InS4Sb (space group P2/m) / r²SCAN+rVV10 with independent particles and HSE06's gap, at long wavelengths / zero-frequency birefringence at the independent-particle level: 0.055 / index of refraction n(λ → ∞) at the independent-particle level: 2.78
chalcopyrite zinc germanium phosphide / r²SCAN+rVV10 with independent particles and HSE06's gap, at long wavelengths / zero-frequency birefringence at the independent-particle level: 0.020 / index of refraction n(λ → ∞) at the independent-particle level: 3.15 [measured: size of the birefringence 0.0397 (single crystal, long-infrared value), refractive index 3.09 (chalcopyrite)]
silver bismuth tungstate (space group C2/m) / r²SCAN with independent particles and HSE06's gap, at long wavelengths / zero-frequency birefringence at the independent-particle level: 0.107 / index of refraction n(λ → ∞) at the independent-particle level: 2.22
O20SnTi9 (space group C2/m) / r²SCAN with independent particles and HSE06's gap, at long wavelengths / zero-frequency birefringence at the independent-particle level: 0.189 / index of refraction n(λ → ∞) at the independent-particle level: 2.37
Ba2O5Sc2 (space group Ima2) / r²SCAN with independent particles and HSE06's gap, at long wavelengths / zero-frequency birefringence at the independent-particle level: 0.021 / index of refraction n(λ → ∞) at the independent-particle level: 1.94
Mg2MnO6W (space group R3) / r²SCAN+U with independent particles and r²SCAN+U's gap, at long wavelengths / zero-frequency birefringence at the independent-particle level: 0.053 / index of refraction n(λ → ∞) at the independent-particle level: 2.14
Hf2La2O5S2 (space group I4/mmm) / r²SCAN with independent particles and HSE06's gap, at long wavelengths / zero-frequency birefringence at the independent-particle level: 0.014 / index of refraction n(λ → ∞) at the independent-particle level: 2.18
Cu3Mg2O5 (space group Cmmm) / r²SCAN+U with independent particles and r²SCAN+U's gap, at long wavelengths / zero-frequency birefringence at the independent-particle level: 0.990 / index of refraction n(λ → ∞) at the independent-particle level: 2.60
KSe2Tl3 (space group C2/m) / r²SCAN with independent particles and HSE06's gap, at long wavelengths / zero-frequency birefringence at the independent-particle level: 0.343 / index of refraction n(λ → ∞) at the independent-particle level: 2.89
Al2SiTe (space group I-42d) / r²SCAN with independent particles and HSE06's gap, at long wavelengths / zero-frequency birefringence at the independent-particle level: 0.017 / index of refraction n(λ → ∞) at the independent-particle level: 3.06
BaIn2Sb4 (space group Pnma) / r²SCAN+rVV10 with independent particles and HSE06's gap, at long wavelengths / zero-frequency birefringence at the independent-particle level: 0.952 / index of refraction n(λ → ∞) at the independent-particle level: 4.48
Ba3Mo2O8 (space group C2) / r²SCAN+U with independent particles and r²SCAN+U's gap, at long wavelengths / zero-frequency birefringence at the independent-particle level: 0.021 / index of refraction n(λ → ∞) at the independent-particle level: 2.08